Calculated properties

Crystal & Space group & System & Theory & Remark & Result \\
\hline
Sc$_{3}$Ni$_{4}$Si$_{4}$ & Immm & structure optimized with r2SCAN, axes chosen so that c > b > a & PBEsol + Boltzmann transport with a constant mean free path & the same calculation in r2SCAN missed its lab check & apparent carrier density from the size of the mean Hall coefficient at 295 K 3.20 ×10²² cm⁻³; Hall mobility at 295 K per nm of mean free path 0.952 cm²/(V s) \\
α-quartz SiO$_{2}$ & - & oxygen–sulfur complex ($\mathrm{O_{i}}$–$\mathrm{S_{O}}$), charge 0, atom: O with 1 Si at 1.63 Å and 1 S at 1.69 Å, 1.7 Å from the defect & DFT-r2SCAN & - & Bader charge of O (ground state) -1.34 e; change in the Bader charge of O (from the perfect crystal) 0.28 e \\
amorphous indium gallium zinc oxide with an atomic ratio of In:Ga:Zn = 2:2:1 & - & O atom (bonded to 2 In and 1 Ga; 3.17 Å from the defect) at interstitial H (charge +1; as a hydroxyl; nearest metals Zn at 2.4 Å, Zn at 2.6 Å, In at 2.7 Å, In at 2.7 Å and In at 2.8 Å) & HSE06 on r2SCAN geometries & such values missed their lab check; a learned potential made the glass & quadrupole coupling C_Q of ¹⁷O 4.68 MHz \\
amorphous Ga-Zn mixed oxide with a molar Ga-to-Zn ratio of 1:1 & - & O atom (bonded to 3 Ga; 2.50 Å from the defect) at interstitial H (charge -1; as H on metal; nearest metals Zn at 1.6 Å, Zn at 1.9 Å, Ga at 2.2 Å, Ga at 3.0 Å and Ga at 3.1 Å) & DFT-r2SCAN & not checked against measurements; a learned potential made the glass; usually not the lowest form at this charge; without the cell's charged background, about 0.2 eV higher per unit of positive charge; with the core hole its sign may differ & initial-state O 1s binding-energy shift (relative to its element's mean in the defect-free film) 0.71 eV; initial-state O 1s binding-energy shift (relative to the same atom without the defect) -0.16 eV \\
amorphous indium gallium zinc oxide with an atomic ratio of In:Ga:Zn = 2:1:3 & - & Ga atom (bonded to 4 O; 2.54 Å from the defect) at interstitial H (charge -1; as a hydroxyl; nearest metals Zn at 2.4 Å, Ga at 2.5 Å, In at 2.7 Å, In at 2.7 Å and In at 2.7 Å) & LAK on r2SCAN geometries & such values missed their lab check; a learned potential made the glass; metals trap two of the electrons, and in HSE06 such forms are almost never as stable as charge +1; includes a lasting rearrangement of the glass & quadrupole coupling C_Q of ⁷¹Ga 14.9 MHz \\
gaseous TaH2⁻ & - & triplet, anion of: tantalum dihydride & B2GP-PLYP-D3(BJ)//ωB97X-D3(BJ) & a ground state's spin is unsure; spin-contaminated & electronic energy of the quintet relative to the triplet 0.08 eV \\
amorphous In-Zn mixed oxide with a molar In-to-Zn ratio of 1:3 & - & Zn atom (bonded to 4 O; 3.02 Å from the defect) at interstitial H (charge +1; as a hydroxyl; nearest metals Zn at 2.4 Å, Zn at 2.4 Å, Zn at 2.5 Å, Zn at 2.9 Å and Zn at 2.9 Å) & HSE06 on r2SCAN geometries & such values missed their lab check; a learned potential made the glass & quadrupole coupling C_Q of ⁶⁷Zn 20.7 MHz \\
aqueous conversion of [YF2(OH)(H2O)4] (capped octahedral, singlet) to [YF2(OH)(H2O)3] (octahedral, singlet) & - & balanced with H2O(l) & ωB97M-V/SMD//B3LYP-D4 with no outer waters & not checked against measurements & standard Gibbs energy change at 25 °C -10.9 kJ/mol \\
amorphous indium gallium zinc oxide with an atomic ratio of In:Ga:Zn = 5:1:6 & - & Zn atom (bonded to 4 O; 3.74 Å from the defect) at an O vacancy (charge 0; the missing O was bonded to 1 In, 1 Ga and 1 Zn; nearest metals Ga at 1.5 Å, Zn at 1.7 Å, In at 2.4 Å, Zn at 3.2 Å and In at 3.7 Å) & DFT-r2SCAN & not checked against measurements; a learned potential made the glass; with the core hole its sign may differ & initial-state Zn 1s binding-energy shift (relative to its element's mean in the defect-free film) 0.04 eV; initial-state Zn 1s binding-energy shift (relative to the same atom without the defect) -0.09 eV \\
amorphous InGaZnO$_{4}$ & - & Zn atom (neighbours O at 1.96, 1.97, 2.01 and 2.17 Å; nearest metal Ga at 2.99 Å; 2.08 Å from the defect) at an O vacancy (charge +1; the missing O was bonded to 1 In, 1 Ga and 2 Zn; nearest metals Ga at 1.8 Å, Zn at 2.1 Å, Zn at 2.1 Å, In at 2.7 Å and In at 3.2 Å) & HSE06 on r2SCAN geometries & a learned potential made the glass; this form is never the stable one in HSE06 & net s spin on the atom (in its PAW sphere) 0.017 electrons; net p spin on the atom (in its PAW sphere) 0.016 electrons; net d spin on the atom (in its PAW sphere) 0.008 electrons \\
gas-phase dissociative electron attachment e⁻ + SiH2(OMe) → SiH(OMe) + H⁻ & - & - & B2GP-PLYP-D3(BJ)//ωB97X-D3(BJ) & not checked against measurements & thermochemical threshold energy at 0 K 1.80 eV \\
β-Si$_{3}$N$_{4}$ & P6$_{3}$/m & oxygen interstitial defect, spin state with total moment 1 μB for defect charge -1 and 0 μB for defect charge -2 & DD-r2SCAN & one charge is never the lowest (negative U); the carrier changes its orbital on the way; one vibration describes it poorly; from an extrapolated curve; such barriers missed their lab check, and real ones can be far lower & classical capture barrier from the configuration-coordinate curves (hole capture at charge -2) 0.05 eV \\
free pair of neutral potassium and iridium atoms & - & lowest state found, head-on (180° c.m. scattering), c.m. energies & scalar-relativistic LDA & not checked against measurements; lacks spin-orbit coupling, which matters here & distance of closest approach (at 1 eV) 1.738 Å; distance of closest approach (at 3 eV) 1.654 Å; distance of closest approach (at 10 eV) 1.498 Å; distance of closest approach (at 30 eV) 1.307 Å; distance of closest approach (at 100 eV) 1.063 Å \\
β-Ga2O3 & C2/m & interstitial N, charge +2, spin 1/2, about C1 symmetry, nucleus: Ga with 6 O at 1.90 to 2.05 Å, 2.77 Å from the atom with the most spin & PBEsol on HSE06 geometries & - & quadrupole coupling eQVzz/h of ⁶⁹Ga 7.35 MHz; net spin on the atom (in its Voronoi cell) 0.017 electrons \\
zinc-blende AlP & F-43m & aluminum-site magnesium, 1×10²⁰ cm⁻³ of defects in the -1 charge state, neglecting phonon-carrier scattering & r2SCAN + T-matrix and Boltzmann transport & this method missed its lab check on dopants that give free carriers & mean phonon-defect scattering rate from the mass change alone (1 THz) 0.00033 ns⁻¹; mean phonon-defect scattering rate from the mass change alone (1.5 THz) 0.0018 ns⁻¹; mean phonon-defect scattering rate from the mass change alone (2 THz) 0.0066 ns⁻¹; mean phonon-defect scattering rate from the mass change alone (3 THz) 0.055 ns⁻¹; mean phonon-defect scattering rate from the mass change alone (4 THz) 0.32 ns⁻¹; mean phonon-defect scattering rate from the mass change alone (6 THz) 0.70 ns⁻¹ \\
monoclinic HfO$_{2}$ & P2$_{1}$/c & nitrogen interstitial defect, charge state +1 & DFT-r2SCAN & such values missed their lab check, which had only other elements; the frozen core may make Hf's shifts 10 to 20% too large & initial-state Hf 4f binding-energy shift from the perfect crystal (one atom 2.2 Å from the defect's centre) 0.19 eV; initial-state Hf 4f binding-energy shift from the perfect crystal (one atom 2.4 Å from the defect's centre) 0.19 eV; initial-state Hf 4f binding-energy shift from the perfect crystal (mean over 2 atoms 3.0 Å from the defect's centre) 0.40 eV; initial-state Hf 4f binding-energy shift from the perfect crystal (one atom 3.1 Å from the defect's centre) 0.19 eV; initial-state Hf 4f binding-energy shift from the perfect crystal (one atom 3.5 Å from the defect's centre) 0.38 eV \\
free pair of neutral aluminum and xenon atoms & - & lowest electronic state found, classical scattering, repulsive part of the potential, vs. center-of-mass energy & scalar-relativistic Hartree-Fock & not checked against measurements & momentum-transfer cross section (at 100 eV) 4.56 Å²; momentum-transfer cross section (at 300 eV) 2.52 Å²; momentum-transfer cross section (at 1000 eV) 1.25 Å²; momentum-transfer cross section (at 3000 eV) 0.584 Å² \\
Sn segregated at the Σ9 (114)[1-10] symmetric tilt grain boundary in bcc Mo & - & areal solute density 1/0.84 nm⁻² & RPBE & only its sign in r2SCAN was checked against measurements & Rice-Wang change in the work of separation per solute atom (negative if embrittling) (solute at its most stable site on either fracture surface) -1.60 eV \\
gas-phase reaction CH2ICHO → CH2CO + HI & - & - & r2SCAN+rVV10//PBE0-D3(BJ) & not checked against measurements & reaction enthalpy at 298 K 51.6 kJ/mol \\
transition state of the gas-phase silylation Rh(C2H4)2(acac) + SiH4 → Rh(C2H4)2(SiH3) + Hacac & - & singlet path, step 1 of 2; Hacac: acetylacetone (enol), acac: acetylacetonate & ωB97X-D3(BJ) & - & H-O distance (bond that the reaction forms) 2.58 Å; H-O Mayer bond order (bond that the reaction forms) 0.00 \\
adsorbate-free Ru(0001) surface & - & ordered monolayer of the thiol C11H24OS (R-SH → RS* + ½ H2, R = 11-hydroxyundecyl), Γ = 5.29 molecules nm⁻², 1/cell & rev-vdW-DF2 & this kind of calculation missed its lab check; such changes were mostly too negative & change in work function on coating -1.63 eV \\
3C-SiC & F-43m & silicon-site sodium, neutral charge state, spin magnetic moment 3 μ$_{B}$ & HSE06 (partly with r2SCAN force constants) + T-matrix and Boltzmann transport & the same calculation in r2SCAN missed its lab check; leaves out scattering by the defect's spin or reorientation; may not be converged in the phonon mesh; the change in the bonds probably reaches beyond the atoms calculated; rough, as it's largely extrapolated to long waves; from a small supercell, whose images affect the defect strongly & lattice thermal conductivity at 300 K (1e21 defects/cm³) 84.2 W/(m K) \\
an isolated pair of neutral Nb and Cd atoms & - & lowest electronic state found, relative to the separate atoms & scalar-relativistic Hartree-Fock & not checked against measurements & interaction energy (2.2 Å apart) 3.055 eV; interaction energy (2.4 Å apart) 1.460 eV; interaction energy (2.6 Å apart) 0.658 eV; interaction energy (2.8 Å apart) 0.269 eV \\
amorphous indium gallium zinc oxide with an atomic ratio of In:Ga:Zn = 1:3:2 & - & In atom (neighbours O at 2.08, 2.09, 2.16, 2.18 and 2.45 Å; nearest metal Ga at 3.08 Å; 5.64 Å from the defect) at an O vacancy (charge +1; the missing O was bonded to 1 In, 1 Ga and 1 Zn; nearest metals In at 2.3 Å, Zn at 2.3 Å, Ga at 2.6 Å, Zn at 3.2 Å and Ga at 3.6 Å) & DFT-r2SCAN & not checked against measurements; a learned potential made the glass; it may ionize in a larger cell; this method's Ga and In couplings were 30 to 70% too small in two measured radicals; the isotropic part lacks core polarization; this form is never the stable one in HSE06 & isotropic ¹¹⁵In hyperfine coupling 149 MHz; principal ¹¹⁵In hyperfine value (smallest in size) 149 MHz; principal ¹¹⁵In hyperfine value (middle in size) 149 MHz; principal ¹¹⁵In hyperfine value (largest in size) 150 MHz \\
H-passivated Si(001)-(2×1) with rebonded SB step edges & - & reaction Si2H6(g) + H* → Si2H5* + H2(g) (exchange with a surface group; the molecule's Si atom gives one of its own H atoms to the leaving group, and takes the surface's) at a surface Si atom that is rebonded to a step, A = 4.73 nm² per surface cell & transition-state theory on rev-vdW-DF2//r2SCAN+rVV10 & not checked against measurements & log10 of the rate constant of crossing the barrier in s⁻¹ (from the adsorbed state, 800 °C) 4.5; log10 of the rate constant of crossing the barrier in s⁻¹ (from the adsorbed state, 1000 °C) 6.0 \\
the aqueous cleavage of the Si-Si bond of SiH2(OH)-Si(SiH3)2GeH3 (a cluster model of SiGe) by HF & - & 3 further explicit waters, etchant at 1 mol/L, associative path & PBE0-D3(BJ)/SMD//B3LYP-D4 & this method missed its lab check; in ωB97M-V/SMD it lies below a neighboring minimum, so is no barrier from that side & Gibbs energy of the third transition state relative to the separated reactants (H transfer, 25 °C) 46.3 kJ/mol \\
lone V atom on a substrate-free pristine 1T-HfS$_{2}$ single layer & - & as adsorbed & r2SCAN+rVV10 & this method missed its lab check & distance from the sheet's mid-plane 2.29 Å \\
intermediate complex on the reactant side of the transition state for the gas-phase insertion ZnCl$_{2}$ + SiCl$_{2}$ → Zn(SiCl$_{3}$)Cl & - & calculated as a singlet & r2SCAN-D4//ωB97X-D3(BJ) & not checked against measurements & enthalpy at 298 K relative to the separated reactants -82.3 kJ/mol \\
CO adsorbed on hydroxylated monoclinic ZrO2(-111), with 4.5 bridging OH per nm² & - & coverage 0.75 per nm², intact & rev-vdW-DF2//r2SCAN+rVV10 & not checked against measurements & adsorption energy (negative if bound) -0.44 eV \\
WF$_{3}$(a) → WF$_{2}$(a) + F(a) on the Si-terminated (112) face of the tetragonal polymorph of WSi$_{2}$ & - & - & r2SCAN+rVV10//rev-vdW-DF2 & this method puts whole depositions too far uphill & reaction energy (each species adsorbed separately) -1.37 eV \\
free pair of neutral aluminum and cobalt atoms & - & lowest state identified, negative values mean the cobalt end is negative & scalar-relativistic r2SCAN & - & dipole moment (1 Å apart) 3.45 D; dipole moment (1.1 Å apart) 2.72 D; dipole moment (1.2 Å apart) 2.03 D; dipole moment (1.3 Å apart) 1.44 D; dipole moment (1.4 Å apart) -0.33 D; dipole moment (1.5 Å apart) -0.16 D \\
C14 Laves phase Li2Ca & P63/mmc & r2SCAN structure & r2SCAN + Boltzmann transport with a constant mean free path & this method missed its lab check; the bands' parts of the mean Hall coefficient nearly cancel, so unequal scattering could change even its sign & apparent carrier density from the size of the mean Hall coefficient at 295 K 17.5 ×10²² cm⁻³; Hall mobility at 295 K per nm of mean free path 0.263 cm²/(V s) \\